DFT results

We ran DFT-PBEsol on a thin (11$\bar{2}$0)-oriented layer of Hg$_2$Zn$_3$S$_5$ (thickness: approx. 8 Å, indexing: ordered cell, substitution: Se for outermost S) and found that its CBM depth below vacuum is 4.30 eV.
We ran r2SCAN+D3(BJ)-ATM on a neutral Va$_\text{O}$ center (next to 2 Zr) in Ba$_2$ZrTiO$_6$ (P4mm) (40-atom host supercell) (remark: doubtful: the moment doesn't fit the electron count, so bands are partly filled on this k-mesh) and found that its net magnetic moment of the simulation cell (spin only) is 1.111 Bohr magnetons and its maximum atom-resolved spin moment is 0.058 Bohr magnetons.
When HfSi$_2$O$_6$ (C2) is calculated with DFT-PBEsol, the V/N is 15.5 Å³/atom.
When a (0 1 0)-oriented surface of TiGeO$_4$ (Cmmm) (6.4 Å thick) is calculated with MACE-MPA-0+D3(BJ) (machine-learned potential), the γ$_{surf}$ is 0.94 J/m2.